r2SCAN+rVV10 run on single Fe atom adsorbed on clean AlN(10-10) (remark: this method missed its lab check on barriers) finished: hopping diffusion barrier E_hop along the next-easiest direction after the easiest = 1.351 eV
HSE06//r2SCAN+rVV10 run on a single O adatom on bare InP(110) (remark: the same calculation in r2SCAN+rVV10 missed its lab check on barriers) finished: hopping diffusion barrier E_hop along the next-easiest direction after the easiest = 2.487 eV
RPBE run on single Y atom adsorbed on clean orthorhombic NiSi(010) (Pnma axes, b shortest) (remark: the same calculation in r2SCAN+rVV10 missed its lab check on barriers; the adatom is metastable, as it's lower once it enters or rearranges the surface; it may sink or react before it hops; probably depends on the cell's size; the thin slab distorts; the surface is metastable, as it has a lower form) finished: hopping diffusion barrier E_hop along the next-easiest direction after the easiest = 1.492 eV
rev-vdW-DF2 run on one B adatom on unpassivated Ge(100) with buckled Ge–Ge dimers in a p(2×2) arrangement (remark: the same calculation in r2SCAN+rVV10 missed its lab check on barriers; the adatom is metastable, as it's lower once it enters or rearranges the surface; it may sink or react before it hops) finished: hopping diffusion barrier E_hop along the next-easiest direction after the easiest = 0.634 eV